Calculated properties

When a substitutional Cu impurity at the Ag site in Ca₄AuAg₂ (R3̄m) (sublattice concentration 1/8) is calculated with DFT (PBEsol), the substitution energy is 0.6 eV.
We ran SCAN+rVV10 on a substitutional Au impurity at the Co site in HfFeCo₄ (F4̄3m) (sublattice concentration 1/16) (remark: doubtful: it includes the strain energy of another functional's geometry) and found that its substitution energy is 0.4 eV.
We ran r2SCAN meta-GGA on a substitutional Ga impurity at the Cd site (next to 4 Te) in Cd₄ZnSeTe₄ (I4̄m2) (sublattice concentration 1/20) (remark: doubtful) and found that its substitution energy is 1.2 eV.
We ran MACE-MPA-0 (machine-learned potential) on a substitutional Sn impurity at the Ga site (site 2 of 3) in In₄Ga₃AlSb₈ (Cm) (sublattice concentration 1/6) and found that its substitution energy is 0.5 eV.
We ran DFT (PBEsol) on Bi substituting for Te in Cu2CdGeTe4 (I-42m) (1 in 16) and found that its substitution energy is 1.0 eV.
We ran HSE06 hybrid DFT on a substitutional P impurity at the Se site in NpOSe (P4/nmm) (sublattice concentration 1/8) (remark: doubtful: it includes the strain energy of another functional's geometry) and found that its substitution energy is -1.3 eV.
When a substitutional Ce impurity at the Zr site in cubic barium zirconate (Pm3̄m) (sublattice concentration 1/7) is calculated with DFT (PBEsol), the substitution energy is 1.3 eV.
We ran SevenNet-l3i5 (machine-learned potential) on a substitutional Se impurity at the O site (next to 4 Ca) in Ca₂Ru₂O₇ (I4₁/amd) (sublattice concentration 1/28) and found that its substitution energy is 4.0 eV.